Simulation summary

When MgZn2O3 (space group Cc, No. 9) is calculated with r²SCAN, the second-order elastic constant C44 is 37.5 GPa, the second-order elastic constant C55 is 38.1 GPa, the second-order elastic constant C66 is 54.9 GPa, the second-order elastic constant C15 is 23.9 GPa, the second-order elastic constant C25 is -24.7 GPa and the second-order elastic constant C35 is -0.8 GPa.